hybrid DFT (HSE06) run on Si vacancy (V_Si) near the interface of SiO₂ with the polar basal faces of 4H-SiC, 4H-SiC(0001̄)/SiO₂, C face, interface 2, 6.4 Å inside the SiC, site coordination 4 C (remark: one site in one model; this method missed its lab check) finished: isotropic C1̄3 hyperfine coupling of the atom with the most spin at charge state -3 = 125.7 MHz